{"formula": "C2Nb3", "sg": "R-3c", "xc": "r²SCAN", "E_form [eV atom⁻¹]": -0.7}
{"formula": "KCu4P3", "sg": "R-3m", "xc": "PBEsol+DMFT", "largest persistent d-electron local moment in the paramagnet [μB]": 0.010, "highest instantaneous on-site magnetic moment of the d electrons [μB]": 0.437, "quasiparticle mass renormalisation": 1.003}
{"formula": "LaPd2Y", "sg": "P4/mmm", "case": "at the lattice parameters of LaYAg2", "xc": "DFT-LDA", "calculated E_gap [eV]": 0.0}
{"formula": "rock-salt BaTe", "case": "ε_biax = -0.75% in the (001) plane", "xc": "GGA-PBEsol", "strain energy [meV per atom]": 1.536, "mean in-plane normal stress in the tension-positive convention [GPa]": -0.676}